Computed values

## cubic MnFeCoSi [F-43m, cubic]
r²SCAN results
plasma energy ħω_p: 5.72 eV
root mean square (RMS) electron velocity on the Fermi surface: 4.68 ×10⁵ m/s
resistivity–mean free path product (ρλ): 7.80 ×10⁻¹⁶ Ω m²
degree of spin polarization of the current: 56 %

## monoclinic Ca₂ZnAl₆ [C2/m, monoclinic]
r²SCAN results
plasma energy ħω_p: 4.73 eV
root mean square (RMS) electron velocity on the Fermi surface: 7.31 ×10⁵ m/s
resistivity–mean free path product (ρλ): 17.0 ×10⁻¹⁶ Ω m²
smallest intraband plasma frequency: 4.06 eV
Drude plasma energy (maximum over directions): 5.43 eV
figure of merit ρλ along the optimal transport axis: 13.6 ×10⁻¹⁶ Ω m²

## Rh4GaSb [Cmcm]
r²SCAN results
plasma energy ħω_p: 3.15 eV
root mean square (RMS) electron velocity on the Fermi surface: 2.82 ×10⁵ m/s
resistivity–mean free path product (ρλ): 15.5 ×10⁻¹⁶ Ω m²
smallest intraband plasma frequency: 2.08 eV
Drude plasma energy (maximum over directions): 3.89 eV
figure of merit ρλ along the optimal transport axis: 11.1 ×10⁻¹⁶ Ω m²

## hexagonal NbNiAu [P-6m2, hexagonal]
r²SCAN results
plasma energy ħω_p: 5.83 eV
root mean square (RMS) electron velocity on the Fermi surface: 5.13 ×10⁵ m/s
resistivity–mean free path product (ρλ): 7.94 ×10⁻¹⁶ Ω m²
smallest intraband plasma frequency: 5.16 eV
Drude plasma energy (maximum over directions): 6.99 eV
figure of merit ρλ along the optimal transport axis: 5.65 ×10⁻¹⁶ Ω m²

## orthorhombic SrAu₁₀Ge₂ [Fmmm, orthorhombic]
r²SCAN results
plasma energy ħω_p: 4.91 eV
root mean square (RMS) electron velocity on the Fermi surface: 7.71 ×10⁵ m/s
resistivity–mean free path product (ρλ): 16.7 ×10⁻¹⁶ Ω m²
smallest intraband plasma frequency: 4.36 eV
Drude plasma energy (maximum over directions): 5.62 eV
figure of merit ρλ along the optimal transport axis: 13.2 ×10⁻¹⁶ Ω m²

## SrAuZn2Ge [I4mm]
r²SCAN results
plasma energy ħω_p: 5.47 eV
root mean square (RMS) electron velocity on the Fermi surface: 9.05 ×10⁵ m/s
resistivity–mean free path product (ρλ): 15.4 ×10⁻¹⁶ Ω m²
smallest intraband plasma frequency: 4.89 eV
Drude plasma energy (maximum over directions): 6.47 eV
figure of merit ρλ along the optimal transport axis: 13.0 ×10⁻¹⁶ Ω m²

## cubic Y₈CuSe₇ [Fm-3m, cubic]
r²SCAN results
plasma energy ħω_p: 3.42 eV
root mean square (RMS) electron velocity on the Fermi surface: 4.28 ×10⁵ m/s
resistivity–mean free path product (ρλ): 20.5 ×10⁻¹⁶ Ω m²

## tetragonal HfZrZn₂ [P4/mmm, tetragonal]
r²SCAN results
plasma energy ħω_p: 2.29 eV
root mean square (RMS) electron velocity on the Fermi surface: 4.33 ×10⁵ m/s
resistivity–mean free path product (ρλ): 41.7 ×10⁻¹⁶ Ω m²
smallest intraband plasma frequency: 2.27 eV
Drude plasma energy (maximum over directions): 2.35 eV
figure of merit ρλ along the optimal transport axis: 40.1 ×10⁻¹⁶ Ω m²